{"compound": "ordered Cd0.8Zn0.2O", "space_group": "R-3m, rhombohedral", "method": "SevenNet-l3i5 (machine-learned potential)", "lowest zone-center optical phonon frequency (negative if imaginary) [cm^-1]": 52.21}
{"compound": "KLiSe", "space_group": "P4/nmm, tetragonal", "system": "uniaxial strain ∥ [100]: +1.6%", "method": "PBE+D4", "lowest zone-center optical phonon frequency (negative if imaginary) [cm^-1]": 90.67, "mean clamped-ion dielectric constant": 4.046, "polarization-averaged long-wavelength refractive index": 2.012}
{"compound": "rutile SnO2", "space_group": "P4_2/mnm, tetragonal", "system": "uniaxial strain ∥ [001]: +0.75%", "method": "GGA-PBE", "lowest zone-center optical phonon frequency (negative if imaginary) [cm^-1]": 111.5}
{"compound": "ordered K0.5Li0.5S", "space_group": "P6_3/mmc, hexagonal", "method": "GGA-PBEsol", "lowest zone-center optical phonon frequency (negative if imaginary) [cm^-1]": -77.59}
{"compound": "MoNbN2", "space_group": "P4/mmm, tetragonal", "method": "GGA-PBE", "lowest zone-center optical phonon frequency (negative if imaginary) [cm^-1]": -348.1}
{"compound": "ordered HgS0.5Se0.5", "space_group": "Cm, monoclinic", "method": "MACE-MPA-0 (machine-learned potential)", "lowest zone-center optical phonon frequency (negative if imaginary) [cm^-1]": 19.51}
{"compound": "Sb2Te3", "system": "2D form, under an in-plane biaxial strain of +1%", "method": "PET-OMat-S (machine-learned potential)", "lowest zone-center optical phonon frequency (negative if imaginary) [cm^-1]": 43.88}
{"compound": "Pb2TiMoO6", "space_group": "Fm-3m, cubic", "method": "SevenNet-l3i5 (machine-learned potential)", "lowest zone-center optical phonon frequency (negative if imaginary) [cm^-1]": -125.5}